Ca2VInAl2S8 (P-42m, no. 111) by PET-OMat-S (machine-learned potential) => compression modulus 36 GPa
SrZnIn (C2/m, no. 12) by PET-OMAD-S (machine-learned potential) => compression modulus 39 GPa
La2Co2Ga (R-3m, no. 166) by MACE-MPA-0 (machine-learned potential) => compression modulus 54 GPa
CuPdAu2In (P3m1) by PET-OMat-S (machine-learned potential) => compression modulus 108 GPa